{"compound": "Be2PbTl2F8", "space_group": "No. 166", "method": "r2SCAN+rVV10", "cell volume per atom [A^3/atom]": 14.4}
{"compound": "ZrS2", "space_group": "R-3m", "method": "HSE", "computed monolayer bandgap E_g [eV]": 2.02}
{"compound": "MgTe0.375Se0.625", "space_group": "P63mc", "system": "random alloy", "method": "HSE", "computed band-gap energy (incl. SOC) [eV]": 2.95}
{"compound": "Sn2Ba3", "space_group": "No. 96", "system": "antimony substitutional on tin", "method": "r2SCAN with HSE06 band edges", "remark": "further charges may be stable", "trap level E_t − E_v (0/+) [eV]": 0.73, "trap depth E_c − E_t (0/+) [eV]": 0.02}